DFT results

With LDA, we obtain for the (010) surface of TaV2W3 (space group Cmmm) (4.4 Å film) a work function φ of 4.89 eV.
Calculations on the (001) surface of OsSbS (space group P21/c) (5.8 Å film) with HSE06 yield a work function φ of 4.87 eV.